DFT results

Formula	Symmetry	Functional	Result	measured
Ag$_2$AuF	P4/mmm, No. 123	HSE06	calculated E$_{gap}$ 0.0 eV	-
Sc2HfAs3	I4/mmm	r2SCAN	lightness in the CIE L*a*b* color space 68; redness (a*) 0.00; CIELAB b* -3; metric chroma C*$_{ab}$ 3	-
EuV$_2$O$_2$F$_8$	P$\bar{1}$, No. 2	r²SCAN+rVV10	μ_Eu 6.31 Bohr magnetons; μ_V 0.21 Bohr magnetons; μ_O -0.04 Bohr magnetons	-
NbFe$_2$Pt$_8$	C2/m, No. 12	r2SCAN	μ_Nb -0.09 Bohr magnetons; μ_Fe 3.45 Bohr magnetons	-
Rb3U2O7	Cmcm	r²SCAN+U	O 2p PDOS per atom integrated over occupied states 4.7; occupied O 2p band center relative to the valence band maximum -2.78 eV	-
Nb$_5$Rh$_6$Ga	Immm, No. 71	r2SCAN	lightness in the CIE L*a*b* color space 80; redness (a*) 2; CIELAB b* 1; metric chroma C*$_{ab}$ 2	-
Cs$_2$HgBr	Cmcm, No. 63	HSE06	calculated E$_{gap}$ 0.0 eV	-
La$_2$ScSi$_2$	P4/mbm, No. 127	r2SCAN	ħω_p 2.16 eV; r.m.s. Fermi speed 2.82 ×10⁵ m/s; ρ$_{0λ}$ product 32.2 ×10⁻¹⁶ Ω m²; minimum plasma frequency 2.06 eV; maximum plasma energy ħω_p 2.20 eV; product of resistivity and electron mean free path along the most favourable axis 30.8 ×10⁻¹⁶ Ω m²	-
Y$_2$MnZnC	P4/mmm, No. 123	r2SCAN	average interband ε₂ between 800 and 2500 nm 18	-
BiInSe$_2$	R$\bar{3}$m, No. 166	r²SCAN+rVV10	real permittivity ε′ at 633 nm -2.9; ε$_2$ at 633 nm 47	-
PdIn	Pm$\bar{3}$m, No. 221	r2SCAN	real permittivity ε′ at 633 nm -3.1; ε$_2$ at 633 nm 5.2	-
Cs$_2$Sn$_3$Sb$_2$S$_{10}$	P2$_1$/c, No. 14	HSE06	calculated minimum direct band gap 2.71 eV; calculated fundamental gap including spin–orbit effects 2.62 eV; calculated direct band gap with SOC 2.70 eV	Cs2Sn3Sb2S10 (monoclinic): band gap = 2.34 eV
MnOCl	P2$_1$/m, No. 11	r²SCAN+U+rVV10	average partial charge on manganese by Bader partitioning 1.76 e; average partial charge on oxygen by Bader partitioning -1.18 e; average partial charge on chlorine by Bader partitioning -0.58 e	-
Zr$_5$Zn$_4$Si$_4$	I4/m, No. 87	r2SCAN	bare Drude plasma energy 2.71 eV; lowest bare plasma energy over all polarisations 2.53 eV; energy of the lowest-lying plasmon 17.04 eV; fraction of incident sunlight absorbed by an opaque specimen 46 %; light transmittance τ$_v$ of a 10 nm layer 23 %; hyperbolic window width 0.00 eV	-
Ba3Au2	P-3m1	r2SCAN	density of states at the Fermi level 0.64 per eV per atom	-
Ag$_2$ZnFeO$_4$	P2/m, No. 10	HSE06	calculated spin-resolved band gap (one channel) 2.07 eV	-